Simulation summary

We ran DFT (r2SCAN) on Au2 Mg6 Pt1 (space group #189) and found that its optical reflectivity R at 450 nm is 73 %, its optical reflectivity R at 550 nm is 76 %, its optical reflectivity R at 633 nm is 76 % and its optical reflectivity R at 650 nm is 76 %.
We ran r2SCAN+rVV10 on Mg1 S8 Sr3 Y3 (space group #166) and found that its optical reflectivity R at 450 nm is 15 %, its optical reflectivity R at 550 nm is 12 %, its optical reflectivity R at 633 nm is 10 % and its optical reflectivity R at 650 nm is 9 %.
We ran r2SCAN+rVV10 on Bi1 Pt1 Te1 (space group #156) and found that its optical reflectivity R at 450 nm is 65 %, its optical reflectivity R at 550 nm is 62 %, its optical reflectivity R at 633 nm is 56 % and its optical reflectivity R at 650 nm is 56 %.
We ran DFT (r2SCAN) on Ca6 Mg5 Zn1 (space group #65) and found that its optical reflectivity R at 450 nm is 57 %, its optical reflectivity R at 550 nm is 63 %, its optical reflectivity R at 633 nm is 58 % and its optical reflectivity R at 650 nm is 58 %.